Calculated properties

## free-standing fluorite-type CeO$_2$ (Fm-3m) nanosheet with (110) faces and 8 cation layers, H$_2$O coverage of 2 per 42 Å² on each side
one-shot HSE06 on r2SCAN+rVV10 orbitals and geometries results
remark: not checked against measurements; sensitive to the arrangement of H; one-shot gaps come out too wide in this compound; the k-mesh can miss a band edge
electron affinity (mean of both faces): 1.83 eV
calculated band gap (counting any surface states): 4.37 eV

## free-standing (0001) film of 5 cation layers cut from layered hexagonal (P63/mmc) ZnO, Miller indices referred to a 3.4 × 3.4 × 4.4 Å cell, clean surface
r2SCAN+rVV10 results
remark: not checked against measurements; the k-mesh can miss a band edge
electron affinity (from the bulk band edge, mean of both faces): 4.27 eV

## antipolar Pbca Hf$_{0.5}$Zr$_{0.5}$O$_2$ (100) slab in vacuum (3 cation layers), clean slab, Hf and Zr on alternating planes, indexed to a 10.0 × 5.2 × 5.1 Å bulk cell
r2SCAN+rVV10 results
remark: not checked against measurements; it may have no barrier to the lower form; only metastable; the k-mesh can miss a band edge
electron affinity (from the bulk band edge, face with the higher vacuum level): 3.46 eV
electron affinity (from the bulk band edge, face with the lower vacuum level): 3.25 eV

## freestanding (10$\bar{1}$0)-oriented film of wurtzite GaN (P63mc, 6 cation layers thick), 2 adsorbed HCl per face in a 2×1 cell (33 Å²)
one-shot HSE06 on r2SCAN+rVV10 orbitals and geometries results
remark: not checked against measurements; sensitive to the arrangement of H; the k-mesh can miss a band edge
electron affinity (from the bulk band edge, mean of both faces): 5.04 eV